the reaction Ta(CH3O)4(NH)* → Ta(CH3OH)(CH3O)3N* on N-terminated ε-TaN(10-11) was studied in harmonic transition-state theory on rev-vdW-DF2 (remark: this method missed its lab check on barriers), where its 200 °C forward rate constant, log10(k/s⁻¹) equals 1.8, its 300 °C forward rate constant, log10(k/s⁻¹) equals 4.0, its 400 °C forward rate constant, log10(k/s⁻¹) equals 5.5 and its log10 k_r (s⁻¹) for the reverse reaction at 300 °C equals 7.8. Within PBEsol on HSE06 geometries, Hf on Si's site next to interstitial Cu in α-quartz SiO2 (P3221) (charge +2, spin 1/2, about C1 symmetry, nucleus: Cu with 4 O at 1.89 to 2.24 Å, part of the defect and with the most spin) (remark: not checked against measurements) is found to have a C_Q(⁶³Cu) of -51.6 MHz. In_Hf point defect close to the interface of amorphous HfO₂ on amorphous In₃GaZn₂O₈ (8-coordinated site (all O) in amorphous HfO₂, 2.1 Å away from interface 1) was studied in DFT-r2SCAN (remark: one site in one model; involves a charge at which the stack's own anions bond to each other; the same calculation in HSE06 missed its lab check), where its defect effective U parameter centered on charge state 0 equals -0.23 eV. the gas-phase protolysis TaI5 + CH3CH2OH → Ta(CH3CH2O)I4 + HI was studied in ωB97X-D3(BJ), where its molar activation entropy from infinitely separated reactants along the singlet reaction path at 1 bar and 298 K equals -166.5 J/(mol K) and its ZPE(TS) − ΣZPE(isolated reactants) for the singlet path equals -12.8 kJ/mol. Within DFT-r2SCAN, a Ga atom (with a share of the trapped electrons; neighbours O at 1.89, 1.90 and 1.90 Å; nearest metal Zn at 2.42 Å; 1.62 Å from the defect) at an O vacancy (charge 0; the missing O was bonded to 1 Ga and 3 Zn; nearest metals Zn at 1.6 Å, Ga at 1.6 Å, Zn at 2.4 Å, Zn at 2.4 Å and Ga at 3.2 Å) in amorphous Ga-Zn oxide (Ga:Zn = 1:5) (remark: such values missed their lab check; a learned potential made the glass) is found to have a C_Q(⁷¹Ga) of -22.7 MHz and an asymmetry parameter η of the electric field gradient tensor of 0.64. A Ga atom (with a share of the trapped electrons; neighbours O at 1.92, 1.94, 2.00 and 2.04 Å; nearest metal Ga at 2.49 Å; 3.25 Å from the defect) at interstitial H (charge -1; as a hydroxyl; nearest metals Ga at 2.4 Å, In at 2.6 Å, Ga at 2.7 Å, Ga at 2.8 Å and Ga at 3.1 Å) in amorphous In-Ga oxide (In:Ga = 1:2) was studied in DFT-r2SCAN (remark: a learned potential made the glass; metals trap two of the electrons, and in HSE06 such forms are almost never as stable as charge +1; includes a lasting rearrangement of the glass), where its defect-induced increase in the s-electron population of the atom's sphere equals 0.07. The reaction F* + SiMe3* → SiMe3F (ligand's removal by a reducing agent's fragment; following SiMe3F → SiMe3* + F*; the grafted Si is bonded to three Co of the surface) on bare Co(0001) (0.84 nm² cell) was studied in transition-state theory on r²SCAN+rVV10 (remark: not checked against measurements; a lower path may exist), where its log10 of the rate constant in s⁻¹ at 100 °C equals -0.2, its log10 of the rate constant in s⁻¹ at 200 °C equals 2.6, its log10 of the rate constant in s⁻¹ at 300 °C equals 4.4 and its log10 of the rate constant in s⁻¹ at 400 °C equals 5.6. Within RPBE, nitrogen diffusion along the Σ=13 (510)[001] symmetric tilt boundary of body-centred cubic Mo (remark: the same calculation in r2SCAN missed its lab check) is found to have an energy barrier for interstitial nitrogen migration parallel to [001] of 0.69 eV and an energy barrier for interstitial nitrogen migration parallel to [15̄0] of 2.15 eV. Within G0W0@ωB97X-D3(BJ)//ωB97X-D3(BJ), gaseous B(OMe)3 (name: trimethoxyborane) is found to have a binding energy of occupied level 1, counted from the highest, with levels of like energy grouped of 10.9 eV, a binding energy of occupied level 2, counted from the highest, with levels of like energy grouped of 12.0 eV, a binding energy of occupied level 3, counted from the highest, with levels of like energy grouped of 12.4 eV, a binding energy of occupied level 4, counted from the highest, with levels of like energy grouped of 12.5 eV, a binding energy of occupied level 5, counted from the highest, with levels of like energy grouped of 14.8 eV and a binding energy of occupied level 6, counted from the highest, with levels of like energy grouped of 15.2 eV. Within r²SCAN+rVV10//rev-vdW-DF2, the reaction SiHCl3* → SiHCl2* + Cl* on Si-terminated IrSi(011) (axes b < a < c) precovered with 3.8 PF3 per nm² (surface cell area 1.57 nm²) (remark: the same calculation in rev-vdW-DF2 missed its lab check on clean surfaces' barriers; a lower path, on which other bonds change too, may exist; the clean surface's value is doubtful) is found to have a ΔE_a,app (covered − clean), with gas-phase reference states of 1.24 eV. an O vacancy near the interface of SiO2 on Ge(001) (0.4 Å into the Ge from interface 2, at a site bonded to 2 Ge) was studied in DFT-r2SCAN (remark: one site in one model; a metastable level in HSE06; the same calculation in HSE06 missed its lab check), where its ε(-1/-2) − E_VBM, Ge equals 0.22 eV. Within harmonic transition-state theory on optB88-vdW//rev-vdW-DF2, the reaction Ru(C2H5)Cp(CO)2* → Ru(C2H5)(CO)2* + (Cp)* on Ru(10-15) precovered with 8.9 CO per nm² (1.69 nm² cell) (remark: the same calculation in rev-vdW-DF2 missed its lab check on clean surfaces' barriers; the barrier may be far too high, as the path may not begin at the reactant's lowest pose; DFT didn't follow the whole path; may be too fast, as any rise to the separated fragments isn't counted) is found to have a 200 °C forward rate constant, log10(k/s⁻¹) of -1.1, a 300 °C forward rate constant, log10(k/s⁻¹) of 1.4 and a 400 °C forward rate constant, log10(k/s⁻¹) of 3.2. Within ωB97M-V//r²SCAN+rVV10, the reaction Al(SCH3)* + 2 F* → Al vacancy + AlF2(SCH3)(g) at a top Al atom (originally bonded to 3 F and 3 O) on F-terminated α-Al₂O₃(0001) (10.2 F/nm²) (reconstructed surface, 1.37 nm² cell) (remark: not checked against measurements; the surface has many rebuilt forms, and lower ones may exist) is found to have an E_des of the etch product of 5.39 eV. the reaction NH₃* + Cl* → NH₂* + HCl* on Al/Cu-terminated η2-CuAl(001) (axes b < c < a) was studied in harmonic transition-state theory on optB88-vdW//rev-vdW-DF2 (remark: the same calculation in rev-vdW-DF2 missed its lab check on barriers; a lower minimum lies just before the saddle), where its log10 k_fwd (s⁻¹ per site, unit coverages) at 200 °C equals -5.0, its log10 k_fwd (s⁻¹ per site, unit coverages) at 300 °C equals -1.9 and its log10 k_fwd (s⁻¹ per site, unit coverages) at 400 °C equals 0.2. gaseous Hf(SiH3)(OMe)3 (name: trimethoxo(silyl)hafnium) was studied in binary-encounter-Bethe (BEB) theory on G0W0 levels//ωB97X-D3(BJ) (remark: not checked against measurements), where its maximum total ionisation cross section by electron impact equals 24.1 Å² and its electron energy at the ionization cross section maximum equals 74 eV. Within r²SCAN with semicore states, an In atom (bonded to 6 O at 2.12 to 2.23 Å) in amorphous In-Zn mixed oxide with a molar In-to-Zn ratio of 1:1 (sample 6, generated by quenching, no defect introduced) (remark: such values missed their lab check, which had only other elements; a learned potential made the glass; the sign means little, as η is near 1) is found to have a quadrupole coupling constant C_Q of ¹¹⁵In of -126 MHz. the aqueous oxidation of the Si-H bond of SiF3-H by peracetic acid with HF (extra explicit H2O: 3, etchant: 1 M and preassociated, oxidation: multistep) was studied in r²SCAN-D4/SMD//B3LYP-D4 (remark: this method missed its lab check; the change with temperature is unreliable), where its log10(k_Eyring/s⁻¹) per bond at 80 °C with 1 mol/L pre-associated etchant equals 6.3. Within HSE06 ΔSCF on r²SCAN+rVV10 geometries, a C atom (in a molecule with no bond to the surface; bonded to 2 H, N and C; one of 4 alike) of intact adsorbed Zr(NEtMe)4 on Si₃N₄(0001) (β phase, NH₂: 6.0 nm⁻², NH: 6.0 nm⁻²) (surface coverage 0.67 nm⁻²) (remark: its lab check passed, but had no case like this) is found to have a C 1s core ionization energy (relative to the vacuum level of the surface with no adsorbate, calibrated using one experimental peak) of 290.23 eV. 4-atom In nucleus on a substrate-free MoS₂ monolayer with one S vacancy for every 16 top S sites (unreacted with the surface) was studied in r²SCAN+rVV10 (remark: this method missed its lab check; the flat form isn't level), where its heaped or upright minus flat-lying energy difference equals 0.24 eV. A surface Ni atom (bonded to 4 Si, and to N of the adsorbate; 0.4 Å above the adsorbate-free surface's top heavy atom) beside intact adsorbed Ta(NMe2)5 on clean (010)-oriented NiSi surface (Pnma convention, b shorter than a and c) (surface coverage 0.44 nm⁻²) was studied in r²SCAN+rVV10 (remark: the thin slab distorts; the surface is metastable, as it has a lower form; at best metastable, as a reacted form is lower), where its smallest bond length d(Ni–Si) equals 2.28 angstrom, its maximum Ni–Si bond length equals 2.35 angstrom and its Ni–N(ads) bond length equals 2.14 angstrom. An O atom (bonded to 1 S at 1.61 Å and 2 Ga at 1.96 to 2.05 Å; bonded to the added S; 2.5 Å into the amorphous InGaZnO4 from the interface) at an O vacancy with added S (charge +6; 2.3 Å into the amorphous InGaZnO4 from the interface) in a stack of a-Al₂O₃-coated a-InGaZnO₄ was studied in r²SCAN ΔSCF on HSE06 geometries (remark: atoms' shifts narrowly missed their lab check; one small model of the interface; includes a wider rearrangement of the stack; an unsure alignment; atoms move off their sites; the passivant doesn't stay bonded at the defect), where its XPS binding-energy shift of O 1s from the same atom's defect-free value equals 3.06 eV. gaseous InF (name: indium monofluoride) was studied in G0W0@ωB97X-D3(BJ)//ωB97X-D3(BJ), where its binding energy of occupied level 1, counted from the highest, with levels of like energy grouped equals 10.0 eV. Within r²SCAN+rVV10, a single scandium atom on free-standing graphene with a V2(555-777) defect (where the adatom comes to rest) is found to have a Q_B(Sc) of 1.56 e, an atomic moment of scandium by Hirshfeld analysis of 0.35 Bohr magnetons, a total magnetic moment of 1 Bohr magnetons and a shortest Sc–C interatomic distance of 2.26 angstrom. A pair made of the H interstitial and a Ga-on-As antisite in gallium arsenide (GaAs) (lowest-energy configuration for each charge state) was studied in DFT-HSE06, where its Fermi level above E_V at which the stable charge state changes between 0 and -1, for a hydrostatic volume change of -1.5% equals 0.450 eV, its Fermi level above E_V at which the stable charge state changes between 0 and -1, for a hydrostatic volume change of +1.5% equals 0.455 eV, its ε(0/-1) − E_VBM at -2% (001) biaxial strain, lowest-energy orientation equals 0.399 eV, its ε(0/-1) − E_VBM at +2% (001) biaxial strain, lowest-energy orientation equals 0.331 eV, its defect level E(0/-1) − E_v in the most stable orientation, uniaxially stressed along [110] to -1% strain equals 0.420 eV and its defect level E(0/-1) − E_v in the most stable orientation, uniaxially stressed along [110] to +1% strain equals 0.439 eV.